GW (G0W0@PBE) run on GaAl3B2N6 [No. 156] finished: theoretical minimum vertical band gap = 5.033 eV